Formula; Symmetry; Functional; Calculated minimum vertical gap between the valence and conduction bands [eV]; Calculated Eg^SOC [eV]
C10H12BN3O2; Pc; HSE06; 3.97; 3.97
Ca3ZnO4; Pmn2_1; HSE06; 4.18; 3.98
ordered NaIn0.5Ga0.5F3; R3; HSE06; 4.72; 4.40
Rb2NbTe2S; P-1; r²SCAN+rVV10; 1.27; 1.08